DFT results

r2SCAN+rVV10 predicts that wurtzite AlN with Ca on 16.7% of the cation sites and Ti on 16.7% of the cation sites ((0001) film at -3% biaxial strain, one quasi-random Al32Ca8Ti8N48 cell, single domain) has an e33 (clamped-ion) of -0.74 C/m², an internal-relaxation part of the piezoelectric stress coefficient e33 of 1.68 C/m² and a clamped-ion elastic constant C33 of 421 GPa.
ωB97M-V//ωB97X-D3(BJ) predicts that gaseous MgCp(SH) (name: (cyclopentadienyl)(sulfanyl)magnesium) has an E(cation, optimized) − E(cation, neutral geometry) of -0.23 eV.
a mean-field microkinetic model on RPBE//rev-vdW-DF2 (worse than guessing on published processes) predicts that thermal ALD cycle Mo(CO)6/purge/CH3CH2I/purge/H2/purge for Mo growth on Mo(110) (doses: 10 Pa for 2 s then 100 Pa for 10 s then 100 Pa for 10 s, with 5 s purges) (remark: this model missed its lab check; the model has no sink for the precursor's carbon, so any that stays limits growth; saturation is unsure, as dense layers rebuild the surface; unlimited, CVD-like growth from an endless supply of gas, with solid C favoured) has a net GPC (Mo, 100 °C) of 300 atoms/nm² and a net GPC (Mo, 300 °C) of 18 atoms/nm².
HSE06 ΔSCF on r2SCAN+rVV10 geometries gives a C atom (bonded to 2 H, N and C; one of 2 alike) of gaseous diethylamine (HNEt2) (in the isolated-molecule limit) a binding energy E_b of the carbon 1s level with respect to the vacuum level on a scale anchored to one measured peak of 291.27 eV and a C 1s binding energy shift relative to C bonded to 4 H in gas-phase CH4 of 0.43 eV.
r2SCAN meta-GGA predicts that interstitial H in amorphous In-Ga oxide (In:Ga = 1:5) (charge 0, with H bonded to Ga at 2.18 Å, and 2.46 Å from the nearest O) (remark: a learned potential made the glass) has a Q_B(H) of 0.00 e.
HSE06 hybrid DFT predicts that H interstitial in amorphous In-Ga-O (In:Ga = 3:1) (remark: a learned potential made the glass; the activation energy is too high, to judge by measurements) has a σ(E_m) for long-range migration from the deepest site, over samples, q = +1 of 0.17 eV.
r2SCAN meta-GGA gives a single layer of NbOI2-type NbOI2 (-2% in-plane biaxial strain, relaxed starting from a polar phase) (remark: the same calculation in r2SCAN+rVV10 missed its lab check; it has no polar well) a polar displacement of the metals along the metal-oxygen chain axis of 0.001 Å.
scalar-relativistic ωB97M-V predicts that an isolated pair of neutral Mo atoms (lowest electronic state found, spin-unrestricted) (remark: unlike r2SCAN's) has a net unpaired electron count at an internuclear distance of 0.3 Å of 0.00, a net unpaired electron count at an internuclear distance of 0.4 Å of 2, a net unpaired electron count at an internuclear distance of 0.5 Å of 0.00, a net unpaired electron count at an internuclear distance of 0.6 Å of 0.00 and a net unpaired electron count at an internuclear distance of 0.7 Å of 0.00.
r2SCAN meta-GGA gives Hg_{Si} in quartz (O2Si) (P3221) (μ_tot(q = +1) = 1 μB, μ_tot(q = 0) = 0 μB) (remark: it has rearranged away from the named sites; the same atoms are lower as another defect; from an extrapolated curve; such barriers missed their lab check, and real ones can be far lower) a height of the crossing point above the initial-state minimum in the configuration coordinate diagram, hole capture at q = 0 of 0.07 eV and a non-radiative hole-capture barrier by Marcus theory, starting from charge state 0 of 0.08 eV.
BEEF-vdW on rescaled rev-vdW-DF2 geometries predicts that Al in place of one Si atom 3.4 Å below the Si/Ti-terminated TiSi(210) surface (axes b < c < a) (remark: the same calculation in rev-vdW-DF2 missed its lab check on pure metals) has a substitution energy E_sub (Al on the Si site, elemental solid reference states) of 1.01 eV and an E_seg (vs. equivalent site 5.0 Å deep, negative when this site is preferred) of 0.09 eV.
scalar-relativistic r2SCAN gives the Ti–Ta pair (neutral atoms, isolated) (lowest state found, E_int/V_nn, with V_nn the nuclear repulsion energy) (remark: not checked against measurements) a screening function φ(0.7 Å) of 0.0191, a screening function φ(0.8 Å) of 0.0125 and a screening function φ(0.9 Å) of 0.00826.
rev-vdW-DF2 with spin-orbit coupling gives parallel-stacked bilayer H-MoTe2 (AbA BcB) (under a normal load of 0.5 GPa, stacking sequence read from the bottom, uppercase = anion) (remark: not checked against measurements) an E_VBM(K) − E_vac (top side) of -4.959 eV, a projected weight of the highest-energy valence band state on layer 1 from the bottom of 2 %, a projected weight of the highest-energy valence band state on layer 2 from the bottom of 98 %, a CBM at 0.60 of Γ→K vs. vacuum (top surface) of -4.063 eV, a CBM weight on layer 1 from the bottom of 61 % and a CBM weight on layer 2 from the bottom of 39 %.
r2SCAN meta-GGA gives S at a Ni site of the [-111] Σ7 (321) symmetric tilt grain boundary in NiAl with the CsCl structure (solute swapped for a Ni atom 1.2 Å from the plane of the boundary, one per 0.92 nm² of boundary area) (remark: not checked against measurements) a bulk-to-segregation-site energy difference for the solute, substitutional in bulk NiAl as reference (negative = exothermic segregation) of -1.10 eV.
scalar-relativistic r2SCAN gives an isolated pair of neutral V and Fe atoms (lowest electronic state found, spin-unrestricted) a total spin squared ⟨S²⟩ at an interatomic distance of 0.2 Å of 8.76, a total spin squared ⟨S²⟩ at an interatomic distance of 0.25 Å of 0.76, a total spin squared ⟨S²⟩ at an interatomic distance of 0.3 Å of 0.76, a total spin squared ⟨S²⟩ at an interatomic distance of 0.35 Å of 0.76, a total spin squared ⟨S²⟩ at an interatomic distance of 0.4 Å of 0.76 and a total spin squared ⟨S²⟩ at an interatomic distance of 0.45 Å of 3.76.
r2SCAN meta-GGA gives an O atom (neighbours Zn at 1.97 Å (which has 3 O), Zn at 1.97 Å (4 O), Zn at 2.11 Å (4 O), In at 2.15 Å (5 O); 3.37 Å from the defect) at an O vacancy (charge +1; the missing O was bonded to 1 In and 3 Zn; nearest metals Zn at 1.7 Å, Zn at 2.3 Å, Zn at 2.4 Å, In at 2.6 Å and Zn at 3.3 Å) in amorphous In-Zn oxide (In:Zn = 1:5) (remark: not checked against measurements; a learned potential made the glass; this form is never the stable one in HSE06) a ¹⁷O Fermi contact term of -49.1 MHz, a ¹⁷O hyperfine principal value (smallest in magnitude) of -35.7 MHz, an intermediate-magnitude principal value of the ¹⁷O hyperfine tensor of -35.9 MHz and a ¹⁷O hyperfine coupling A_zz (largest-magnitude principal value) of -75.5 MHz.
rev-vdW-DF2 predicts that Ta(CH3)Cl4 adsorbed on Al-terminated Al3Ta(110) (remark: this method missed its lab check) has a reaction energy to form it from solid tantalum and gaseous CH4, HCl and H2 of -4.45 eV.
r2SCAN+rVV10 predicts that GaN (wurtzite), Mg content 33.3% and Ta content 16.7% of cation sites (cell and ions relaxed to zero stress, one Ga24Mg16Ta8N48 SQS cell, single ferroelectric domain) has an e33 (clamped-ion) of -0.64 C/m², an internal-relaxation part of the piezoelectric stress coefficient e33 of 2.42 C/m² and a clamped-ion elastic constant C33 of 380 GPa.
transition-state theory on r2SCAN+rVV10 gives an isolated aluminum adatom at a B step on Al(111) (remark: this method missed its lab check on barriers; only a scale, as the barrier is under 3 kT) a downhill hop rate across the step edge, per path, 400 °C of 1.2e+11 s⁻¹.
PBEsol on r2SCAN geometries gives a-SiOₓ, x = 1.5, with a single Cu interstitial (E_F at midgap) (remark: not checked against measurements; the glass is a bond-switching model) a most stable charge state of 1 e.
optB88-vdW//rev-vdW-DF2 predicts that an adlayer of dmap on Ni-terminated δ-Ni2Si(100) (axes b < a < c) (1.57 nm² cell, dmap: 1-dimethylamino-2-propoxide) (remark: not checked against measurements; a forced packing, past saturation) has a mean energy of formation per adspecies at a surface density of 3.8 nm⁻², relative to CH4, H2O, NH3 and H2 gases of 3.81 eV.
r2SCAN+rVV10 predicts that a free-standing (001) film of 6 cation layers cut from polar orthorhombic (Pca21) Hf0.5Zr0.5O2 (polar axis c, Hf and Zr in alternate planes, with 1 × (F⁻ added on the positive face and H⁺ added on the negative face) per 26 Å² cell) (remark: the same calculation in HSE06 missed its lab check; sensitive to the arrangement of H; the k-mesh can miss a band edge) has an IP (bulk VBM, P⁺ surface) of 6.74 eV and an ionization energy (IE) from the bulk VBM at the face with negative polarization charge of 6.75 eV.
PBEsol ΔSCF on r2SCAN+rVV10 geometries gives a surface Ti atom (bonded to H and 8 Si, and to C and Zn of the adsorbate; 0.1 Å above the adsorbate-free surface's top heavy atom; one of 2 alike) beside intact adsorbed ZnEt2 on clean C54 TiSi2(001) surface (θ = 0.64 nm⁻²) (remark: its lab check passed, but had no case like this; the thin slab distorts; the surface is metastable, as it has a lower form) a Ti 2p3/2 chemical shift referenced to the substrate's own Ti 2p3/2 line of 0.67 eV.
transition-state theory on optB88-vdW//r2SCAN+rVV10 gives the reaction O-H* + Ru(EtCp)2 → O-Ru(EtCp)* + EtCpH (Ru(EtCp)2 = bis(ethylcyclopentadienyl)ruthenium) at a full inhibitor layer of butylphosphonic acid (bound by BuPO3H2 + OH* → PC4H10O3* + H2O; 4.5 per nm²) on hydroxylated m-ZrO2(-111) surface (4.5 bridging OH/nm²) (at a gas pressure of 10 Pa, in a 1.33 nm² simulation cell) (remark: not checked against measurements; from a constrained structure, not a true saddle; the reference layer relaxed to a lower form; with estimated vibrations) a log k (base 10, k in s⁻¹) for the surface reaction from the adsorbed state at 250 °C of -82.9.
DFT (PBEsol) gives La,Ta-codoped polar orthorhombic HfO2 (Pca2₁) with 3.12% La and 3.12% Ta on the cation sites (unstressed, a single quasi-random Hf30LaTaO64 supercell, uniform P reversal in which polar and spacer layers trade places) (remark: not checked against measurements; another path to the same state is lower) a switching barrier E_b of 77.0 meV per formula unit.
rev-vdW-DF2 gives an ordered monolayer of the thiol C10H5F17S (R-SH → RS* + ½ H2, R = 1H,1H,2H,2H-perfluorodecyl) on bare W(110) (2.36 molecules per nm², 1 per cell) (remark: not checked against measurements) an average reaction energy per adsorbate (uncoated surface and gas as reference, negative = favourable) of -3.14 eV, a monolayer formation energy per unit area from the uncoated surface and the gas (negative if favourable) of -7.4 eV/nm² and a work function Φ of the uncoated substrate of 5.07 eV.
r2SCAN meta-GGA predicts that CaNiN (P42/mmc) (r2SCAN structure) has a Fermi velocity averaged over the Fermi surface of 4.68 ×10⁵ m/s.
ωB97M-V//ωB97X-D3(BJ) predicts that the electron-induced dipolar dissociation of gaseous TaCl5(PH3) into Cl⁻ and TaCl4(PH3)⁺ (remark: not checked against measurements) has a thermodynamic energy threshold E_thr at 0 K of 6.91 eV.
r2SCAN with semicore states gives a Ga atom (bonded to 4 O at 1.78 to 1.94 Å) in amorphous InGaZnO4 (cooled at 270 K/ps) (defect-free, quenched sample 3) (remark: such values missed their lab check; a learned potential made the glass) a gallium-71 quadrupolar coupling C_Q of -27.7 MHz.
r2SCAN meta-GGA gives amorphous Hf41Si11N48 with one Hf atom replaced by Mo (unweighted average over sites) (remark: not checked against measurements; a learned potential made the glass) an E_sub with μ_Mo and μ_Hf set to the bulk elements of 2.88 eV.
r2SCAN+rVV10 predicts that the reaction GeH4(g) + H* → GeH3* + H2(g) (exchange with a surface group; the molecule's Ge atom gives one of its own H atoms to the leaving group, and takes the surface's) at a surface Si atom on Si0.5Ge0.5(001)-2×1 with H surface coverage, in-plane lattice constant fixed to that of Si (ε = −2.0%) (cell cross-section 2.36 nm² parallel to the surface) (remark: one random arrangement of the alloy) has a Ge-Si bond length of the newly formed bond in the product of 2.37 Å and a Ge-H bond length of the newly formed bond in the product of 1.53 Å.
ωB97M-V//ωB97X-D3(BJ) gives removal of one neutral CO fragment from the free Co(CO)2⁻ ion to leave Co(CO)⁻ (remark: not checked against measurements; the double hybrid and the other functionals disagree; a ground state's spin is unsure; spin-contaminated) a ΔE_diss(0 K) of 1.67 eV.
r2SCAN + Landauer transport predicts that Ta on the Co site at the Σ11 (113)[1-10] symmetric tilt grain boundary of fluorite-structured CoSi2 (solute coverage of 2.13 nm⁻²) (remark: this method missed its lab check on pure metals' clean boundaries; may not be converged) has an excess specific resistance relative to the clean boundary of 0.5 fΩ m², a specific resistance (resistance × area) of 2.48 fΩ m², a mean electron reflectivity of 66.6 % and a Landauer conductance per unit area of 0.2682 ×10¹⁵ S/m².